Calculated properties

Within PBEsol ΔSCF on r2SCAN geometries, a Hf atom (bonded to 5 O at 1.99 to 2.21 Å and 1 N at 2.17 Å; bonded to the added O; 2.2 Å into the monoclinic HfO2(010) from the electrode's outer plane) at interstitial O (2.1 Å into the monoclinic HfO2(010) from the electrode's outer plane) in a stack of monoclinic HfO2(010) slab contacted on both sides by TiN(001) (remark: atoms' shifts narrowly missed their lab check; one small model of the interface; the stack has a lower, rebuilt form; includes a wider rearrangement of the stack; atoms move off their sites; a final state screened by an electron from the metal, up to 1 eV under the poorly screened one; the oxide's binding energies are probably too high) is found to have a Hf 4f binding-energy shift from gaseous HfF4 (Fermi-level reference for the solid, vacuum-level reference for the gas) of -8.84 eV.